Computed values

PBE+U predicts that C2 Fe1 O6 Zn1 (space group P-1, #2) has an a of 4.716 angstrom, a unit-cell edge length b of 4.742 angstrom and a c of 5.825 angstrom.